First-principles data

## clean Mo(110) vs. a-Si₃N₄ bearing 4.3 NH₂/nm² and 4.3 NH/nm², initial uptake of MoCl5 after the inhibitor butanal (100 Pa; a layer with a one-molecule gap in each cell wherever it stays), gas-phase precursor at a pressure of 10 Pa
transition-state theory on optB88-vdW//r2SCAN+rVV10 (no better than guessing on published processes) results
remark: r2SCAN+rVV10 missed its lab check on sticking probabilities; first steps on ideal surfaces, not a film's selectivity; one patch of a glass that a learned potential made; the limits are for a further step that takes 1 s or no time; the slab has a lower form; this approach missed its lab check on selectivity; uptake on Mo(110) is rough; uptake on Si3N4 may be too high
lower estimate of log10 of the relative uptake rate, Mo(110) vs. Si₃N₄, at T = 250 °C: -2.9
lower estimate of log10 of the relative uptake rate, Mo(110) vs. Si₃N₄, at T = 400 °C: -4.0
lower estimate of log10 of the relative uptake rate, Mo(110) vs. Si₃N₄, at T = 550 °C: -4.9
maximum log10 ratio of uptake rates, Mo(110) over Si₃N₄, at 250 °C (upper bound): 0.0
maximum log10 ratio of uptake rates, Mo(110) over Si₃N₄, at 400 °C (upper bound): 0.0
maximum log10 ratio of uptake rates, Mo(110) over Si₃N₄, at 550 °C (upper bound): 0.4